Computed values

formula, space group, system, theory, remark, result
ordered Ta0.5Nb0.5As0.5P0.5, Cc, "point defect Ge_As (site 1 of 2), 1 in 8", r²SCAN+SOC, -, calculated gap between filled and empty levels 0.000 eV
beta1-Cu3Al, Fm-3m, "Si substituting for Al, 1 in 8", HSE12, -, density of states within about 0.4 eV of the Fermi level 0.216 states/eV per atom
AgBaInMg2, I4mm, -, r²SCAN+D3(BJ), -, density of states within about 0.4 eV of the Fermi level 0.685 states/eV per atom
CsCl-type CoSi, Pm-3m, "point defect Li_Si, 1 in 16", r2SCAN, -, density of states within about 0.4 eV of the Fermi level 0.190 states/eV per atom; spin polarisation near the Fermi level 17.89 %; net spin moment of the cell 13.38 μB; largest spin moment on one atom 0.927 μB
HfPdCu, I4mm, "(110) surface, 7.1 Å film", HSE06, doubtful: it includes the strain energy of another functional's geometry, surface energy 1.69 J/m²
Sc4Mn4Pb3Si, I4mm, -, MACE-MPA-0 (machine-learned potential), -, transverse speed of sound in a polycrystal 1.870 km/s; elastic Debye temperature 230.9 K
La3Ir3Ga2, Cmcm, "(010) surface, 11.8 Å film", PBEsol, -, surface energy 0.98 J/m²
CoLa3Sn, Pm-3m, "point defect Ir_Co, 1 in 8", HSE06, doubtful, substitution energy -1.66 eV
BaMnAl3, Pm-3m, -, PET-OMat-S (machine-learned potential), -, bulk modulus 64 GPa
ordered Ta0.5Nb0.5Co2, P-6m2, "neutral point defect Co_Nb, 36-atom cell", r2SCAN, -, density of states within about 0.4 eV of the Fermi level 1.131 states/eV per atom; spin polarisation near the Fermi level -22.99 %; net spin moment of the cell 43.3 μB; largest spin moment on one atom 1.779 μB
CoV15, Cmmm, -, SOGGA, -, density of states within about 0.4 eV of the Fermi level 1.452 states/eV per atom
CLi2N2, I4/mmm, -, PBE0@PBE, -, calculated band gap 5.60 eV
AlGa5P2Sb4, P1, "neutral point defect P_Sb (next to 4 Ga), 24-atom cell, from the pure elements", SOGGA11, -, defect formation energy -0.55 eV
MoNi8, I4/mmm, "(100) surface plane, 7.4 Å film", r2SCAN, doubtful: it includes the strain energy of another functional's geometry, surface energy 2.44 J/m²
Ga-III, I4/mmm, -, PBEsol, -, density of states within about 0.2 eV of the Fermi level 0.351 states/eV per atom; mean Fermi velocity 17.43 10⁵ m/s
C2CuN3, Cmcm, "point defect Sc_Cu, 25% Sc", r²SCAN+D3(BJ), -, lattice constant a 3.317 Å; lattice constant b 5.549 Å; lattice constant c 15.48 Å; mean distance from the doped site to its 2 nearest neighbours 2.151 Å; change in volume per atom -8.104 %
ordered In0.5Al0.5P0.5Sb0.5, R3m, "(11-20) surface plane, 8.4 Å film", r²SCAN+rVV10, -, electron affinity 3.98 eV
Ir2V, I41/amd, -, optB88-vdW, -, net moment 0.08 μB per atom
Ba3Bi4O12, Im-3, "neutral point defect V_Ba, 38-atom cell, from the pure elements", optPBE-vdW, doubtful: it includes the strain energy of another functional's geometry, defect formation energy 7.92 eV
Cr5MgS8, I-4m2, "neutral point defect Mg_i, 28-atom cell", PBEsol, -, density of states within about 0.4 eV of the Fermi level 0.268 states/eV per atom; spin polarisation near the Fermi level 37.27 %; net spin moment of the cell 33.53 μB; largest spin moment on one atom 3.395 μB
NiTi2Zn5, I4/mmm, -, HSE06, -, density of states within about 0.4 eV of the Fermi level 0.494 states/eV per atom
Ag3PdSi4Zn2, C2, -, PET-OMAD-S (machine-learned potential), -, volume 16.9 Å³ per atom
eldfellite (FeNaO8S2), -, "neutral point defect H_i, 36-atom cell", r²SCAN+rVV10, not the ground state, net spin moment of the cell 14 μB; largest spin moment on one atom 3.937 μB
AsCuMg, P3m1, "(11-20) surface plane, 8.2 Å film", HSE06, doubtful: it includes the strain energy of another functional's geometry, surface energy 0.59 J/m²
Hf2RuZn, P4/mmm, -, GAM, -, density of states within about 0.4 eV of the Fermi level 0.457 states/eV per atom
Al2GaP2Sb, Cm, -, HSE06, -, shortest distance between two atoms 2.373 Å
BaGe2Rh3, P6/mmm, "point defect Y_Ba, 1 in 6", r2SCAN, -, lattice constant a 5.817 Å; lattice constant c 3.694 Å; mean distance from the doped site to its 20 nearest neighbours 3.396 Å; change in volume per atom -1.356 %
Ba2SrTaO6, C2/m, -, PBEsol, without LO-TO splitting, top optical phonon 735 cm⁻¹
K2H2MnOF5, P21/m, "N substituting for O, 1 in 4", vdW-DF2, "not the ground state; doubtful: the moment doesn't fit the electron count, so bands are partly filled on this k-mesh", net spin moment of the cell 16.55 μB; largest spin moment on one atom 3.604 μB
Si5Sn2, C2/m, "point defect B_Si (site 2 of 5), 1 in 30", LDA, doubtful: it includes the strain energy of another functional's geometry, substitution energy 1.16 eV
Cs2IrKO6, Fm-3m, "point defect F_O, 1 in 24", SevenNet-l3i5 (machine-learned potential), -, substitution energy -4.21 eV
GeMoO4, I41md, "neutral point defect Ge_Mo, 24-atom cell, from the pure elements", r²SCAN+rVV10, doubtful: it includes the strain energy of another functional's geometry, defect formation energy 1.01 eV